Q: What does DFT (r2SCAN) give for NaInP₂S₇ [C2, monoclinic]?
A: The electron effective mass for density of states calculations is 3.5 m_0, the conduction band effective density of states Nc at 300 K is 1.6e+20 cm⁻³, the energy distance from the lowest conduction band to the next is 0.59 eV, the mh* is 1.2 m_0, the m*_DOS,h is 1.8 m_0 and the effective density of states in the valence band at 300 K is 6e+19 cm⁻³.

Q: What does r²SCAN+rVV10 give for K₂PuO₂Cl₄ [C2/m, monoclinic]?
A: The electron effective mass for density of states calculations is 11 m_0, the conduction band effective density of states Nc at 300 K is 9.4e+20 cm⁻³, the energy separation to the next conduction band of the same spin is 0.15 eV, the separation between Ec↑ and Ec↓ is 0.30 eV, the mh* is 2.4 m_0 and the m*_DOS,h is 1.6 m_0.

Q: What does DFT (r2SCAN) give for Ac₂CrTeO₈ [P1̄, triclinic]?
A: The electron effective mass for density of states calculations is 11 m_0, the conduction band effective density of states Nc at 300 K is 9.2e+20 cm⁻³, the energy separation to the next conduction band of the same spin is 0.92 eV, the mh* is 7.5 m_0, the m*_DOS,h is 6.5 m_0 and the effective density of states in the valence band at 300 K is 4.1e+20 cm⁻³.

Task: estimate the r²SCAN+rVV10 result for C₅H₁₂CuIN₂S [P1̄, triclinic].
Answer: electron effective mass for density of states calculations 2.3 m_0, conduction band effective density of states Nc at 300 K 8.6e+19 cm⁻³, energy distance from the lowest conduction band to the next 0.07 eV, mh* 4.7 m_0, m*_DOS,h 5.0 m_0 and effective density of states in the valence band at 300 K 2.8e+20 cm⁻³